Calculated properties

HSE06 predicts that interstitial As (As_i) diffusion in hexagonal La2O3 (q = +3) (remark: The lowest form's or the saddle's largest moves, in the smaller cell and then in HSE06, add up to over 0.8 Å, so HSE06's value is less sure; In earlier runs, with structures that HSE06 relaxed itself, its barrier was 1.93 eV, so r2SCAN's may not suit this or the later methods; this method missed its lab check) has a migration barrier in the (0 0 1) plane of 2.39 eV.

r2SCAN gives Zn migration by the interstitial mechanism in BN [F-43m] (zinc-blende, charge +2) a migration energy (E_m) for three-dimensional transport of 1.50 eV.